DFT results

O vacancy with added S near the amorphous Al2O3/amorphous InGaZnO4 interface, depth in a-InGaZnO4 = 0.7 Å, relative to interface 2 by HISS (remark: one site in one model; a lower structure may be missing; includes a wider rearrangement of the stack; an unsure charge correction; not checked against measurements) → E_bind of S (isolated-atom reference, positive = stable against loss of the atom), EF at the amorphous InGaZnO4 VBM 7.56 eV, Eb(S) at EF = midgap of a-InGaZnO4 (vs. free S atom, Eb > 0 means bound) 4.00 eV
O vacancy with added S near the amorphous SiO2/amorphous InGaZnO4 interface, depth in a-InGaZnO4 = 1.3 Å, relative to interface 1 by r²SCAN (remark: one site in one model; a lower structure may be missing; not checked against measurements) → S binding energy with EF at the conduction band edge of a-InGaZnO4 (free-atom reference, positive = bound) 3.56 eV